{"formula": "Ru(0001) surface with a 1/4 ML p(2×2) oxygen adlayer in hcp hollow sites", "case": "surface Ru atom (bonded to H and 9 Ru, and to S of the adsorbate; 1.2 Å below the adsorbate-free surface's top heavy atom) beside reacted PhSH (split into C6H5S (on O and Ru) and H (on Ru)), coverage 0.99 per nm²", "xc": "r2SCAN on r2SCAN+rVV10 geometries", "remark": "other products may be lower", "Bader charge of Ru (ground state) [e]": 0.16, "Bader charge of Ru (with the core hole, counting its charge) [e]": -0.16}